First-principles data

r2SCAN+rVV10 shifted to the HSE06 gap predicts that linarite (PbCu(SO4)(OH)2) has a refractive index in the long-wavelength limit of 1.76, an ion-clamped dielectric constant of 3.11, a refractive index at 589 nm of 1.78, a zero-frequency electronic birefringence Δn(0) of 0.027, a birefringence Δn at 589 nm of 0.030 and an Abbe no. of 57. In experiments on it, the refractive index is 1.83 (linarite, at 589 nm, birefringent, single value) and the size of the birefringence is 0.05 (linarite).

r²SCAN gives Sr2Ir3AuSn4 (#115) a tin 5p occupation number per atom of 2.9 and a centroid of the occupied Sn 5p PDOS (EF = 0) of -3.35 eV.